AM05 gives the Rb$_{2}$PdH$_{2}$(001) surface (space group I4/mmm, #139) (film thickness 12.7 Å) an ionization potential (IP) of 1.5 eV.

r2SCAN meta-GGA predicts that LiScPdGe (space group F-43m) has a heat of formation of -0.8 eV atom⁻¹.

GGA-PBEsol gives Fe3Pt2Ni5 (space group P4/mmm) a heat of formation of 0.0 eV atom⁻¹.

GGA-PBEsol gives a (001)-oriented film of Pd$_{2}$Al (≈15-Å-thick layer) a unit-cell edge length a of 2.932 angstrom, an average nearest-neighbor distance of 2.554 angstrom and a thickness between the outermost atoms of 12.90 angstrom.

GGA-PBEsol gives a Zn$_\text{Pt}^{0}$ center in Sc$_{4}$PtZn$_{2}$Ga (space group R$\bar{3}$m, #166) (32-atom simulation cell) a near-Fermi-level density of states (DOS, window half-width ≈ 0.4 eV) of 0.609 states/eV per atom.

r2SCAN+rVV10 gives an ultrathin sheet of CaPb$_{2}$Br$_{6}$ (space group C2/m, #12) (1-layer-thick film) an average nearest-neighbor distance of 2.958 angstrom, a thickness between the outermost atoms of 3.415 angstrom, a unit-cell edge length a of 4.315 angstrom and a b-axis length of 22.64 angstrom.

r2SCAN+rVV10 gives a sheet of IrCo3Te8 (space group C2/m) (2 layers) an average nearest-neighbor distance of 2.544 angstrom, a thickness between the outermost atoms of 8.427 angstrom and a mean interlayer d-spacing of 5.565 angstrom.

PBEsol+DMFT gives Mg2Sc2Co (space group I4/mmm) a largest long-lived d-shell local moment in the paramagnetic state of 0.533 μ_B, a largest unscreened (instantaneous) d-shell local moment of 1.497 μ_B and a ratio of the quasiparticle effective mass to the band mass of 1.530.

MACE-MPA-0 (machine-learned potential) gives Cd$_{6}$SSe$_{2}$Te$_{3}$ (space group Cm, #8) a bulk modulus B$_{0}$ of 37 GPa.

r2SCAN meta-GGA gives a Hg$_\text{Al}$ center (site 1 of 5) in TiAl$_{3}$ (space group I4/mmm, #139) (4.17% Hg doping) a unit-cell edge length a of 3.862 angstrom, a c of 33.82 angstrom, an avg. dopant–NN distance (12 neighbors) of 2.818 angstrom and a ΔV/V (per-atom volumes) of 1.078 %.

HSE06@PBE gives an ultrathin sheet of ordered In$_{0.75}$Ga$_{0.25}$Se$_{0.5}$S$_{0.5}$ (space group Pm, #6) (1-layer-thick film) a theoretical E$_{g}$ (direct) of 2.501 eV.

HSE06 hybrid DFT gives the RhCu$_{2}$Al$_{3}$(11$\bar{2}$0) surface (space group P$\bar{3}$m1, #164) (film thickness 8.4 Å) a work function of 4.7 eV.

r2SCAN meta-GGA predicts that the RhAl$_{3}$(11$\bar{2}$0) surface (space group P6$_{3}$/mmc, #194) (film thickness 8.5 Å) has a theoretical band gap E$_{g}$ of 0.0 eV.

HSE06 hybrid DFT predicts that ScCoFeGe$_{2}$ (space group I$\bar{4}$m2, #119) has a near-Fermi-level density of states (DOS, window half-width ≈ 0.2 eV) of 0.348 states/eV per atom.

MS-B86bl gives a (100)-oriented film of Mg$_{4}$PdAl (thickness ≈ 10 Å, In substituted for the outermost Mg) a theoretical band gap E$_{g}$ of 0.0 eV.

GGA-PBEsol predicts that the (010) surface of TiRuO3 (space group P21/m) (11.0 Å film) has an electron affinity (EA) of 4.1 eV.